gaseous ZrCl3(dmae)⁺, doublet, rearranged, cation of: trichloro(2-dimethylaminoethoxo)zirconium | ωB97X-D3(BJ) | Hirshfeld atomic charge of Zr: 0.71 e | least positive Hirshfeld partial charge among the chlorine atoms: -0.17 e | maximum Hirshfeld atomic charge q_max(Cl): -0.14 e | Hirshfeld spin population on the Zr atom: 0.00 | Hirshfeld spin population on each Cl atom: 0.00